Computed values

Cd substituting for In (site 4 of 4) in In2GaN3 (space group P3m1) (1 in 12) was studied in DFT (PBEsol) (remark: doubtful), where its substitution energy equals 2.18 eV. A neutral H interstitial in NiAg2Al3 (space group P4/mmm) (24-atom cell, from the pure elements) was studied in LAK (remark: doubtful: it includes the strain energy of another functional's geometry), where its defect formation energy equals 1.31 eV. ordered AlP₀.₅Sb₀.₅(11-20) surface (space group R3m, #160) (4.1 Å thin film) was studied in DFT (PBE), where its ionization potential equals 5.53 eV. Within r2SCAN+D3(BJ), a two-dimensional structure of Bi₂Te₃ (space group R-3m, #166) (1-layer-thick film) is found to have an ionization potential of 5.60 eV. Experimentally, Bi2Te3 (R-3m) has an ionisation energy of 5.3 eV (photoemission threshold). ordered Hf₀.₅Ti₀.₅O₂(1 0 0) surface (space group I-4m2, #119) (3.9 Å thin film) was studied in HSE03, where its ionization potential equals 8.16 eV. A Sn substitutional on Al (site 4 of 5) in ordered Ta₀.₅Nb₀.₅Al₅ (space group P312, #149) (10% Sn doping) was studied in r2SCAN meta-GGA (remark: doubtful), where its density of states within about 0.4 eV of the Fermi level equals 0.292 states/eV per atom. A P substitutional on Sb (site 2 of 2) in Ga₃AsSb₂ (space group P3m1, #156) (1 out of 8) was studied in WC, where its density of states within about 0.4 eV of the Fermi level equals 0.037 states/eV per atom. Mg₄Ni₃(1 1 0) surface (space group C2/m, #12) (11.4 Å thin film) was studied in DFT (PBEsol), where its density of states within about 0.2 eV of the Fermi level equals 0.657 states/eV per atom. A Br substitutional on Se in Sn₃SeTe₂ (space group P-3m1, #164) (1 out of 4) was studied in DFT (PBEsol), where its theoretical gap between filled and empty levels equals 0.000 eV. The (11-20) surface of TaSiC2 (space group P3m1) (8.0 Å film) was studied in SevenNet-l3i5 (machine-learned potential), where its surface energy equals 1.66 J/m². Within PBE+D3(BJ), InGaSe2 (space group P3m1) is found to have a lattice constant a of 3.898 Å, a lattice constant c of 16.28 Å, a density of 5.310 g/cm³, a mean distance to the nearest neighbour of 2.572 Å and a mean spacing of the layers of 8.141 Å. A W substitutional on Ta in TaMoSe₄ (space group P-6m2, #187) (1 out of 4) was studied in optB88-vdW (remark: doubtful), where its density of states within about 0.4 eV of the Fermi level equals 0.305 states/eV per atom. A P substitutional on O (next to 2 Cd and 4 Mg) in ordered Mg₀.₅Cd₀.₂₅Zn₀.₂₅O (space group P4/mmm, #123) (1 out of 16) was studied in DFT-LDA (remark: doubtful), where its net spin moment of the cell equals 0.006 μB and its largest spin moment on one atom equals 0.001 μB. A N substitutional on O in NaNbO₃ (space group R3c, #161) (16.7% N doping) was studied in DFT (PBEsol), where its net spin moment of the cell equals 1 μB and its largest spin moment on one atom equals 0.562 μB. Within revPBE, neutral antisite S on the W sublattice in a sheet of WSSe (cell size N_atoms = 36) (remark: doubtful) is found to have a net spin moment of the cell of 0.494 μB and a largest spin moment on one atom of 0.034 μB. Within DFT (PBE), substitutional Pb in rhombohedral Bi (3.12% Pb doping) (remark: doubtful) is found to have a density of states within about 0.4 eV of the Fermi level of 0.258 states/eV per atom. Within vdW-DF-cx, Ba3CdFe2O6 (space group C2/m) is found to have a net moment of 0.55 μB per atom. Within DFT (PBEsol), CdMgZn2O4 (space group Pm) is found to have a hole mass (harmonic mean over directions) of 0.529 m_e, a shear modulus (Hill average) of 32.93 GPa, a Young's modulus (Hill average) of 90.89 GPa, a highest zone-centre vibration of the computed cell of 556.0 cm⁻¹, an energy of mixing from CdZn3O4 and CdMg3O4 in the Pm structure of -1.782 meV/atom and a Poisson's ratio (Hill average) of 0.380. Cd4Te3Se (space group P-43m) was studied in PBE0, where its theoretical band gap equals 1.92 eV. A two-dimensional structure of AgCrP₂Se₆ (space group C2, #5) (2 ML) was studied in rev-vdW-DF2, where its largest spin moment on one atom equals 2.853 μB. Within PW91, NaHg₂(10-10) surface (space group P6/mmm, #191) (4.5 Å thin film) (remark: doubtful) is found to have a density of states within about 0.2 eV of the Fermi level of 0.300 states/eV per atom. InGaS2 (space group P-6m2) was studied in PBE0, where its theoretical widest gap near the Fermi level equals 2.641 eV and its theoretical gap between filled and empty levels equals 2.641 eV. Within AM05, a Ta substitutional on Ti in Ti₂CSn MAX phase (6.25% Ta doping) is found to have a density of states within about 0.4 eV of the Fermi level of 0.500 states/eV per atom. ZB InP was studied in GFN1-xTB (tight binding), where its bulk modulus equals 68 GPa. Experimentally, it has a bulk modulus of 71 GPa (cubic). Within PET-MAD-S 1.6 (machine-learned potential), a Zr substitutional on Na in NaCuAs (space group P6₃/mmc, #194) (1 out of 8) is found to have a substitution energy of -2.15 eV. InGa₂SbAs₂(11-20) surface (space group P3m1, #156) (10.7 Å thin film) was studied in DFT (PBE), where its mean distance to the nearest neighbour equals 2.537 Å, its distance between the film's outermost nuclei equals 9.349 Å and its shortest distance between two atoms equals 2.451 Å. Within PET-OMAD-S+D3(BJ) (machine-learned potential), a two-dimensional structure of 3R-MoS₂ (1-layer-thick film) is found to have a cleavage energy of 0.88 J/m². A film, in (0001) orientation, of Al (thickness ≈ 12 Å) was studied in DFT (PBE) (remark: doubtful), where its density of states within about 0.2 eV of the Fermi level equals 0.486 states/eV per atom. Within DFT (PBEsol), PbSbAsO₆ (space group P312, #149) is found to have a mean electronic relative permittivity of 4.570 and a long-wavelength refractive index (mean over directions) of 2.138. Within HSE06@PBE, CdZn₂Se₃(11-20) surface (space group P3m1, #156) (8.3 Å thin film) is found to have a theoretical band gap of 2.46 eV. Within DFT (PBE), Al₃PAs₂(11-20) surface (space group P3m1, #156) (6.0 Å thin film) is found to have an ionization potential of 5.41 eV. Within DFT-LDA, a neutral Al-on-As antisite (next to 1 Al and 3 B) in BAl3P2As2 (space group P3m1) (32-atom cell) (remark: doubtful: the moment doesn't fit the electron count, so bands are partly filled on this k-mesh) is found to have a net spin moment of the cell of 1.556 μB and a largest spin moment on one atom of 0.337 μB.